According to r²SCAN with HSE06 band edges, Fe on the Mg site (Fe_Mg) in MgAl2S4 (Pnma, No. 62) (remark: further charges may be stable) has an emission FWHM at 300 K for electron capture in charge state +1 of 0.36 eV.

At the r²SCAN with HSE06 band edges level, Mn on the Al site (Mn_Al) in Ca3Al2Si3O12 (Ia-3d, No. 230) shows an emission bandwidth at 300 K for hole capture by a center of charge -1 of 0.80 eV.

At the r²SCAN+rVV10 with HSE06 band edges level, an As-site vacancy (V_As) in K3Al2As3 (P21/m, No. 11) (site 2e at 0.67 0.25 0.26) shows an emission bandwidth at 300 K for hole capture by a center of charge 0 of 0.35 eV.

According to r²SCAN+rVV10 with HSE06 band edges, a Ge antisite on the In site (Ge_In) in CuInGeSe4 (I-4, No. 82) has an emission bandwidth at 300 K for hole capture by a center of charge 0 of 0.30 eV.

At the r²SCAN+rVV10 with HSE06 band edges level, N on S's site in CsTmS2 (R-3m) shows an emission FWHM at 300 K for electron capture in charge state 0 of 0.47 eV.

At the r²SCAN with HSE06 band edges level, a N-site vacancy (V_N) in InGaN2 (I-42d, No. 122) (remark: further charges may be stable) shows an emission FWHM at 300 K for electron capture in charge state +2 of 0.41 eV.

According to r²SCAN with HSE06 band edges, an O interstitial (O_i) in bromellite (BeO) (remark: further charges may be stable) has an emission bandwidth at 300 K for hole capture by a center of charge -2 of 1.13 eV.

At the r²SCAN with HSE06 band edges level, a Sr-site vacancy (V_Sr) in SrCa5O6 (C2/m, No. 12) shows an emission FWHM at 300 K for electron capture in charge state -1 of 0.58 eV.

According to r²SCAN with HSE06 band edges, interstitial H (H_i) in CaV2O6 (C2/m, No. 12) has an emission bandwidth at 300 K for hole capture by a center of charge 0 of 0.71 eV.

At the r²SCAN with HSE06 band edges level, F vacancy in cubic BaF2 (Fm-3m) shows an emission bandwidth at 300 K for hole capture by a center of charge 0 of 0.65 eV.

At the r²SCAN with HSE06 band edges level, N on the O site (N_O) in Na2BeSiO4 (P21/c, No. 14) (site 4e at 0.44 0.17 0.93) (remark: further charges may be stable) shows an emission FWHM at 300 K for electron capture in charge state 0 of 0.87 eV.

According to r²SCAN with HSE06 band edges, N on the O site (N_O) in SrAs2O6 (P-31m, No. 162) has an emission bandwidth at 300 K for hole capture by a center of charge -1 of 0.72 eV.